Computed values

IrMo2O6 in P-3m1 was studied in DFT (LDA) (remark: not the ground state), where its magnetization M equals 0.40 μB/atom.

Fe4CrV5 in P4/mmm was studied in DFT-PBEsol, where its magnetization M equals 0.23 μB/atom.